{"formula": "TiTaP2", "sg": "R-3m", "xc": "DFT-r2SCAN", "density ρ [g/cm3]": 7.37, "energy above the convex hull of competing phases [meV per atom]": 588, "cohesive energy per atom [eV/atom]": 5.44, "electronic DOS g(E_F) [per eV per atom]": 0.35}
{"formula": "TaOsB", "sg": "Pnma", "xc": "DFT-r2SCAN", "density ρ [g/cm3]": 16.84, "energy above the convex hull of competing phases [meV per atom]": 163, "cohesive energy per atom [eV/atom]": 7.87, "electronic DOS g(E_F) [per eV per atom]": 0.49}
{"formula": "hexagonal Ti₂TaAu₂N₂", "sg": "P6₃/mmc, no. 194", "xc": "DFT-r2SCAN", "density ρ [g/cm3]": 12.57, "energy above the convex hull of competing phases [meV per atom]": 147, "cohesive energy per atom [eV/atom]": 5.81, "electronic DOS g(E_F) [per eV per atom]": 0.33}
{"formula": "Ba16HfOsW6O40", "sg": "P1", "xc": "DFT-r2SCAN", "density ρ [g/cm3]": 7.21, "energy above the convex hull of competing phases [meV per atom]": 18, "cohesive energy per atom [eV/atom]": 6.13}
{"formula": "monoclinic ZnBeSe₂", "sg": "Pm, no. 6", "xc": "DFT-r2SCAN", "density ρ [g/cm3]": 4.85, "cohesive energy per atom [eV/atom]": 3.44}
{"formula": "trigonal Na₂Li₄Au₃Sn₃", "sg": "P3m1, no. 156", "xc": "r2SCAN+rVV10", "density ρ [g/cm3]": 7.70, "cohesive energy per atom [eV/atom]": 3.00, "electronic DOS g(E_F) [per eV per atom]": 0.288}
{"formula": "hexagonal W₄Co₁₅", "sg": "P6₃/m, no. 176", "xc": "DFT-r2SCAN", "density ρ [g/cm3]": 12.37, "energy above the convex hull of competing phases [meV per atom]": 116, "cohesive energy per atom [eV/atom]": 5.29, "electronic DOS g(E_F) [per eV per atom]": 0.78}
{"formula": "TiMnSb", "sg": "F-43m", "xc": "DFT-r2SCAN", "density ρ [g/cm3]": 6.28, "cohesive energy per atom [eV/atom]": 3.76, "electronic DOS g(E_F) [per eV per atom]": 0.268}
{"formula": "cubic ScWRu₂", "sg": "Fm3̄m, no. 225", "xc": "DFT-r2SCAN", "density ρ [g/cm3]": 11.67, "energy above the convex hull of competing phases [meV per atom]": 105, "cohesive energy per atom [eV/atom]": 6.42, "electronic DOS g(E_F) [per eV per atom]": 0.77}
{"formula": "orthorhombic SrSc₂Os", "sg": "Cmcm, no. 63", "xc": "DFT-r2SCAN", "density ρ [g/cm3]": 4.99, "cohesive energy per atom [eV/atom]": 4.77}
{"formula": "Y6Zr3O13Cl2F2", "sg": "R-3m", "xc": "r2SCAN+rVV10", "density ρ [g/cm3]": 5.20, "energy above the convex hull of competing phases [meV per atom]": 92, "cohesive energy per atom [eV/atom]": 7.08}
{"formula": "tetragonal Sr₃Cr₄P₄", "sg": "I4/mmm, no. 139", "xc": "r2SCAN+rVV10", "density ρ [g/cm3]": 4.14, "energy above the convex hull of competing phases [meV per atom]": 18, "cohesive energy per atom [eV/atom]": 3.98, "electronic DOS g(E_F) [per eV per atom]": 0.42}